First-principles data

TlCu2SnCl8 (#2) | r2SCAN+rVV10 | atomic volume: 25.5 A^3/atom